r2SCAN predicts that BaAg<sub>6</sub>Ga<sub>2</sub> (No. 123) has a magnetic moment of 0.00 Bohr magnetons per atom. r2SCAN predicts that PdAl<sub>6</sub> (No. 63) has a magnetic moment of 0.00 Bohr magnetons per atom. HSE06 predicts that La<sub>17</sub>TmSc<sub>6</sub>O<sub>36</sub> (No. 1) (remark: 4f moments left out) has a magnetic moment of 0.00 Bohr magnetons per atom. r2SCAN gives Ca<sub>2</sub>Pt<sub>3</sub>Si<sub>5</sub> (No. 72) a magnetic moment of 0.00 Bohr magnetons per atom. r2SCAN gives monoclinic NbErO4 (remark: 4f moments left out) a magnetic moment of 0.00 Bohr magnetons per atom. r2SCAN gives CuAu<sub>5</sub>Si (No. 123) a magnetic moment of 0.00 Bohr magnetons per atom. r2SCAN predicts that Bi<sub>7</sub>TiV<sub>8</sub>O<sub>32</sub> (No. 1) (remark: the magnetic order is undecided) has a magnetic moment of 0.02 Bohr magnetons per atom. r2SCAN+rVV10 gives ThAu<sub>2</sub>In (No. 225) a magnetic moment of 0.00 Bohr magnetons per atom. r2SCANh predicts that Be16Si15CAs32 (I-4) has a magnetic moment of 0.00 Bohr magnetons per atom. r2SCAN+rVV10 predicts that Sc<sub>6</sub>Te<sub>2</sub>Se (No. 62) has a magnetic moment of 0.00 Bohr magnetons per atom. r2SCAN gives Nd2Ni2In (P4/mbm) (remark: 4f moments left out) a magnetic moment of 0.00 Bohr magnetons per atom. r2SCAN+rVV10 predicts that K2Hg2NiBr8 (C2/m) has a magnetic moment of 0.00 Bohr magnetons per atom. r2SCAN+rVV10 predicts that Nd<sub>2</sub>Ag<sub>2</sub>InSn (No. 156) (remark: 4f moments left out) has a magnetic moment of 0.00 Bohr magnetons per atom. HSEsol gives La<sub>24</sub>In<sub>7</sub>SbO<sub>48</sub> (No. 8) a magnetic moment of 0.00 Bohr magnetons per atom. r2SCAN+rVV10 gives ordered CdTe<sub>0.5</sub>Se<sub>0.5</sub> (No. 122) a magnetic moment of 0.00 Bohr magnetons per atom. r2SCAN+rVV10 predicts that Ag<sub>16</sub>Cd<sub>7</sub>RhGe<sub>8</sub>Te<sub>8</sub>Se<sub>24</sub> (No. 1) has a magnetic moment of 0.00 Bohr magnetons per atom. r2SCAN predicts that BaSn(BO3)2 (R-3) has a magnetic moment of 0.00 Bohr magnetons per atom. r2SCAN+rVV10 predicts that La<sub>3</sub>YO<sub>6</sub> (No. 148) has a magnetic moment of 0.00 Bohr magnetons per atom. optB86b-vdW gives Nb<sub>3</sub>Se<sub>2</sub> (No. 139) a magnetic moment of 0.00 Bohr magnetons per atom. PBEsol gives CrTi15N16 (Im-3m) a magnetic moment of 0.00 Bohr magnetons per atom. r2SCAN gives CaAuAl (No. 62) a magnetic moment of 0.00 Bohr magnetons per atom. r2SCAN gives Mn<sub>5</sub>Rh<sub>6</sub>Ga (No. 65) a magnetic moment of 0.00 Bohr magnetons per atom. r2SCAN+rVV10 gives CsBiZnTe<sub>3</sub> (No. 63) a magnetic moment of 0.00 Bohr magnetons per atom. r2SCAN predicts that Ba<sub>3</sub>InN (No. 221) has a magnetic moment of 0.00 Bohr magnetons per atom.